BaSnO2Te [P4/mmm]
functional: MACE-MPA-0 (machine-learned potential)
bulk modulus: 60 GPa

SrMgO2 [P4/mmm]
functional: MACE-MPA-0 (machine-learned potential)
bulk modulus: 102 GPa

ordered Sn0.625Si0.375 [P-43m]
functional: DFT (LDA)
bulk modulus: 60 GPa

ordered GaP0.25As0.75 [Amm2]
functional: GFN1-xTB (tight binding)
bulk modulus: 60 GPa

ordered SnS0.6Se1.4 [Cm]
functional: PET-OMAD-S+D3(BJ) (machine-learned potential)
bulk modulus: 43 GPa

Y3Sc4AlN8 [Pmmm]
functional: PET-OMat-S (machine-learned potential)
bulk modulus: 175 GPa

magnesium tin nitride [P3m1], fixed MgGeN2 cell
functional: PET-OMat-S (machine-learned potential)
bulk modulus: 217 GPa

yttrium dialuminide [Fd-3m]
functional: DFT-PBE
bulk modulus: 80 GPa
measured: bulk modulus 80 GPa

WMoTe4 [P-6m2]
functional: r²SCAN+rVV10
bulk modulus: 40 GPa

In2Ga3N5 [R3m]
functional: PET-OMat-S+D3(BJ) (machine-learned potential)
bulk modulus: 148 GPa

L12 Pt3Ge [Pm-3m]
functional: DFT-PBEsol
bulk modulus: 240 GPa

Sr6N2BiSb [Fm-3m]
functional: DFT-PBE
bulk modulus: 45 GPa

Fe4Co3Pd [P4/mmm]
functional: PET-OMat-S (machine-learned potential)
bulk modulus: 172 GPa

Sn3Ge7 [R3m]
functional: GFN1-xTB (tight binding)
bulk modulus: 61 GPa

Li3Au [Fm-3m]
functional: DFT (r2SCAN)
bulk modulus: 37 GPa

Ga2AlP2N [P3m1]
functional: DFT-PBE
bulk modulus: 96 GPa